First-principles data

Compound & Case & Method & Remark & In 1s binding energy shift in the initial-state approximation, relative to the In mean in the pristine film [eV] & Initial-state In 1s core-level binding energy shift relative to the same atom in the defect-free structure [eV] \\
\hline
amorphous phase of In-Ga-Zn-O with 2:1:1 cation stoichiometry & In atom (bonded to 6 O; 2.71 Å from the defect) at interstitial H (charge -1; as H on metal; nearest metals In at 1.8 Å, Ga at 2.6 Å, Zn at 2.7 Å, Zn at 2.7 Å and In at 2.7 Å) & r²SCAN & not checked against measurements; a learned potential made the glass; usually not the lowest form at this charge; includes a lasting rearrangement of the glass; without the cell's charged background, about 0.2 eV higher per unit of positive charge; with the core hole its sign may differ & -0.48 & -0.11 \\
amorphous phase of In-Ga-Zn-O with 1:2:1 cation stoichiometry & In atom (with a share of the trapped electrons; neighbours O at 2.09, 2.10, 2.17 and 2.62 Å; nearest metal In at 2.73 Å; 3.89 Å from the defect) at an O vacancy holding one H (charge -1; as H on metal; the missing O was bonded to 1 Ga and 3 Zn; nearest metals Zn at 1.7 Å, Zn at 1.8 Å, Zn at 2.3 Å, Ga at 2.8 Å and In at 3.5 Å) & r²SCAN & not checked against measurements; a learned potential made the glass; metals trap two of the electrons, and in HSE06 such forms are almost never as stable as charge +1; without the cell's charged background, about 0.2 eV higher per unit of positive charge; with the core hole its sign may differ & 0.11 & 0.00 \\
amorphous phase of In-Ga-Zn-O with 3:1:1 cation stoichiometry & In atom (bonded to 5 O; 3.90 Å from the defect) at an O vacancy holding two H (charge +2; as one H on metal and a hydroxyl; the missing O was bonded to 2 In and 2 Zn; nearest metals In at 2.0 Å, Zn at 2.2 Å, In at 2.4 Å, Zn at 2.7 Å and Zn at 3.1 Å) & r²SCAN & not checked against measurements; a learned potential made the glass; without the cell's charged background, about 0.2 eV higher per unit of positive charge; with the core hole its sign may differ & 0.25 & 0.17 \\
melt-quenched amorphous InGaZnO4 (quench rate 270 K/ps) & In atom (bonded to 5 O; 3.71 Å from the defect) at interstitial H (charge +1; as a hydroxyl; nearest metals Zn at 2.5 Å, Ga at 2.6 Å, In at 2.6 Å, Zn at 2.9 Å and In at 3.1 Å) & r²SCAN & not checked against measurements; a learned potential made the glass; without the cell's charged background, about 0.2 eV higher per unit of positive charge; with the core hole its sign may differ & -0.08 & -0.05 \\